Computed values

Compound	Symmetry	System	Method	Remark	Result
beta-stannous pyrophosphate	No. 2	Mössbauer signal from 119Sn nuclei	r2SCAN meta-GGA	-	average isomer shift relative to CaSnO3 or SnO2 3.59 mm/s
Ru5Hf2B2Sb	No. 127	-	r2SCAN meta-GGA	-	mean Bader effective charge QB of Hf 1.76 e; mean Bader effective charge QB of Ru -0.63 e; mean Bader effective charge QB of B -0.34 e; mean Bader effective charge QB of Sb 0.30 e
Sc5As2Te2	Cmce	-	r2SCAN meta-GGA	-	stiffness coefficient c11 135 GPa; stiffness coefficient c12 41.9 GPa; stiffness coefficient c13 42.0 GPa; stiffness coefficient c22 134 GPa; stiffness coefficient c23 32.5 GPa; stiffness coefficient c33 135 GPa
AlAu6Ba	No. 123	-	r2SCAN meta-GGA	-	electric field gradient (EFG) Vzz at barium nuclei 3.79 ×10²¹ V/m²; asymmetry parameter η of the Ba EFG tensor 0.00; abs(CQ) for Ba 21.6 MHz; frequency of the uppermost Ba NQR line 10.8 MHz; electric field gradient (EFG) Vzz at aluminum nuclei 0.04 ×10²¹ V/m²; asymmetry parameter η of the Al EFG tensor 0.00
CsLiHgF4	P21/m	-	r2SCAN meta-GGA	-	energy separation between the two highest valence bands 0.00 eV
TbCsS2	No. 194	-	r²SCAN+rVV10	-	energy separation between the two highest valence bands 0.00 eV
Nb4Ba4O11	No. 65	-	r2SCAN meta-GGA	-	mean Bader effective charge QB of Ba 1.50 e; mean Bader effective charge QB of Nb 2.18 e; mean Bader effective charge QB of O -1.34 e
CrPb2Cl6	No. 14	-	r²SCAN+U+rVV10	-	average volume of lead atoms by Bader partitioning 23.7 Å3; average volume of chromium atoms by Bader partitioning 12.4 Å3; average volume of chlorine atoms by Bader partitioning 26.6 Å3
AlVTa	No. 74	-	r2SCAN meta-GGA	-	Fermi-level density of states 0.65 per eV per atom
Pd2NiTa	No. 139	-	r2SCAN meta-GGA	-	ρλ along the worst axis 15.7 ×10⁻¹⁶ Ω m²
Ga2Ag2Y	No. 139	-	r2SCAN meta-GGA	-	L* (CIELAB colour) 76; CIE a* 9; b* (CIELAB color) 8; C*ab 12
Pt6Ca2As	No. 12	-	r2SCAN meta-GGA	-	stiffness coefficient c11 243 GPa; stiffness coefficient c12 100 GPa; stiffness coefficient c13 120 GPa; stiffness coefficient c22 258 GPa; stiffness coefficient c23 118 GPa; stiffness coefficient c33 201 GPa
Rh2TmSi2	No. 139	-	r2SCAN meta-GGA	metallic, and in good metals electrons carry most of the heat	B/G 1.80; compressional wave velocity 5.77 km s⁻¹; transverse wave speed cT 3.26 km s⁻¹; mean sound velocity vm 3.62 km s⁻¹; TD 429 K; amorphous limit of the lattice thermal conductivity 1.1 W m-1 K-1
Ru5Zr3Si2	No. 127	-	r2SCAN meta-GGA	-	average interband dielectric loss factor ε″ over the 800–2500 nm band 20
ReTlNaCl6	No. 163	-	r²SCAN+rVV10 shifted to the HSE06 gap	-	ordinary refractive index at 589 nm 1.97; refractive index nc at 589 nm 1.99
Au2Pd15La2	No. 166	-	r2SCAN meta-GGA	-	mean Bader effective charge QB of La 1.74 e; mean Bader effective charge QB of Pd -0.21 e; mean Bader effective charge QB of Au -0.20 e